gas-phase dissociative ionization e⁻ + SiH2(NCMe) → SiH2⁺ + MeCN + 2 e⁻, NCMe: acetonitrile / PBE0-D3(BJ)//ωB97X-D3(BJ) (remark: not checked against measurements) / thermochemical threshold energy at 0 K: 10.01 eV
gas-phase dissociative electron attachment e⁻ + IrCp(CO)(NCMe) → IrCp(NCMe)⁻ + CO, NCMe: acetonitrile / ωB97M-V//ωB97X-D3(BJ) (remark: not checked against measurements) / thermochemical threshold energy at 0 K: 1.95 eV
dissociative electron attachment to gas-phase SnH(NH2)2 yielding Sn(NH2)2⁻ + H / B2GP-PLYP-D3(BJ)//ωB97X-D3(BJ) (remark: not checked against measurements) / thermochemical threshold energy at 0 K: 0.87 eV
the gas-phase dissociative ionization e⁻ + YMe2(OH) → YMe2⁺ + OH + 2 e⁻ / ωB97M-V//ωB97X-D3(BJ) (remark: not checked against measurements) / thermochemical threshold energy at 0 K: 11.18 eV